[r2SCAN with spin–orbit coupling] CaBiO(CO3)F (space group Pcca): valence-band spin-splitting energy = 0.00 meV, valence-band linear Rashba/Dresselhaus spin-splitting coefficient = 0.00 eV Å, conduction-band spin splitting = 0.00 meV, spin-splitting parameter α of the conduction band = 0.00 eV Å
[r2SCAN] Ca2Ir4GeSi3 (space group P-4m2): plasma frequency ωp = 4.05 eV, root-mean-square Fermi velocity = 4.98 ×10⁵ m/s, figure of merit ρ0λ = 16.5 ×10⁻¹⁶ Ω m², minimum plasma frequency = 2.03 eV, ħω_p (max) = 4.74 eV, ρ × λ (best axis) = 12.2 ×10⁻¹⁶ Ω m²
[r2SCAN+rVV10] LiBaSbS3 (space group Pbam): sulfur 3p band centre (filled states only, valence band top at zero) = -1.74 eV
[r2SCAN] intermetallic Sr4Ag5Zn2 (space group P2/m): E_form = -0.23 eV per atom